Computed values

Calculations on RuCp2 on bare Ta(110) (intact molecule, surface coverage 0.81 nm^-2) with rev-vdW-DF2 (remark: partly dissociated, with a bond stretched by over 18%) yield a closest bonding distance of adsorbate Ru to surface Ta of 2.71 Å.

Calculations on tricarbonyl(1,3-cyclohexadiene)ruthenium adsorbed on bare θ-TaN(0001), ending in Ta (intact molecule, surface coverage 1.12 nm^-2) with rev-vdW-DF2 (remark: the surface is metastable, as it has a lower form) yield a closest bonding distance of adsorbate Ru to surface Ta of 2.77 Å.